compound  symmetry  case  theory  remark  result
gas-phase dissociative ionization e⁻ + GaMe3(OMe2) → GaMe3⁺ + Me2O + 2 e⁻  -  -  B2GP-PLYP-D3(BJ)//ωB97X-D3(BJ)  not checked against measurements  thermochemical reaction threshold ΔE(0 K) 9.09 eV
a-SiO2 with a surface OH coverage of 4.1 per nm²  -  reaction Ru(tmm)(CO)3 → Ru(tmm)(CO)2* + CO (Ru(tmm)(CO)3 = tricarbonyl(trimethylenemethane)ruthenium) at a full inhibitor layer of trimethoxy(propyl)silane (bound by Si(nPr)(OMe)3 + H* → SiC5H13O2* + CH4O; 2.8 per nm²), less one molecule per cell,, surface cell area 1.45 nm², p = 10 Pa  transition-state theory on r2SCAN+rVV10  not checked against measurements; an unconfirmed saddle; one patch of a glass that a learned potential made; the slab has a lower form; with estimated vibrations  Arrhenius activation energy at 250 °C, relative to the adsorbed state 1.81 eV; log10 of the pre-exponential factor for the reaction from the adsorbed state in s⁻¹ at 250 °C 11.9; log10 of the first-order rate constant for reaction of the adsorbed species, in s⁻¹, at 250 °C -5.5; log10 of the back-reaction rate constant in s⁻¹ at 250 °C 9.6; log10 of the reactive sticking probability at 250 °C -16.1
elementary step *Mo((CH3)3CN)(N(CH3)2) → *Mo(N(CH3)2) + *(CH3)3CN over Mo(110)  -  -  RPBE//rev-vdW-DF2  no saddle was found on the path  forward barrier on the proposed reaction coordinate, measured from the adsorbed reactant 0.11 eV
clean Si(001)-2×1  -  band of the antisymmetric Si-Cl stretch of Cl bonded to Si (one mode per cell) at the reacting site after the step SiCl2(g) → SiCl2* (at the two atoms of one dimer (bare Si and bare Si)), 2.4 nm² cell  DFT-PBEsol  not checked against measurements; the product may have lower forms  infrared intensity I_⊥ (per cell, field perpendicular to the surface plane) 0.0 km/mol
Al(acac)(CH3) on the Ru(10-15) surface  -  acac: acetylacetonate  optB88-vdW//rev-vdW-DF2  the same calculation in rev-vdW-DF2 missed its lab check; some starts fell apart, so it may be short-lived  reaction energy to form it from solid aluminum and gaseous CH4, H2O and H2 0.94 eV
4H-SiC  P63mc  F on C's site next to N on C's site, in its lowest form at each charge  DFT (r2SCAN)  not checked against measurements  (0/-1) defect level above the top of the valence band 2.58 eV; pressure coefficient of ε(0/-1) − E_V 4 meV/GPa; d(E_C − E_T)/dp, 0/-1 level -2 meV/GPa
amorphous InGaZnO4 generated with a cooling rate of 3 K/ps  -  O atom (bonded to 1 In, 1 Ga and 1 Zn; 3.68 Å from the defect) at an O vacancy (charge 0; the missing O was bonded to 1 In, 1 Ga and 1 Zn; nearest metals In at 1.7 Å, Zn at 2.0 Å, Ga at 2.1 Å, Zn at 2.8 Å and Ga at 3.1 Å)  LAK on r2SCAN geometries  such values missed their lab check; a learned potential made the glass; it may ionize in a larger cell  ¹⁷O quadrupolar coupling constant C_Q 3.01 MHz
gas-phase reaction e + Sn(SH)2 → SH⁺ + Sn(SH) + 2e  -  -  PBE0-D3(BJ)//ωB97X-D3(BJ)  not checked against measurements  thermochemical reaction threshold ΔE(0 K) 13.46 eV